First-principles data

According to HSE06 on r2SCAN geometries, an O atom (bonded to 1 In, 1 Ga and 1 Zn; to 2 In, 1 Ga and 1 Zn without the defect; 3.20 Å from the defect) at an O vacancy holding one H (charge -1; as H on metal; the missing O was bonded to 1 In, 1 Ga and 1 Zn; nearest metals Ga at 1.5 Å, Zn at 1.9 Å, In at 2.0 Å, Zn at 3.4 Å and Zn at 3.7 Å) in amorphous In-Ga-Zn oxide (In:Ga:Zn = 2:1:2) (remark: such values missed their lab check; a learned potential made the glass; it may ionize in a larger cell; metals trap two of the electrons, and in HSE06 such forms are almost never as stable as charge +1) has a ¹⁷O quadrupolar coupling constant C_Q of 2.84 MHz.

According to PBEsol on HSE06 geometries, the Ag_Hf defect in monoclinic HfO2 (P21/c) (charge +2, spin 1/2, about C1 symmetry, nucleus: Hf with 7 O at 2.02 to 2.24 Å, 2.15 Å from the atom with the most spin) (remark: the isotropic part lacks core polarization) has an isotropic hyperfine coupling constant of ¹⁷⁷Hf of -13.6 MHz and a ¹⁷⁷Hf anisotropic hyperfine parameter b (A∥ = a + 2b) of 0.10 MHz.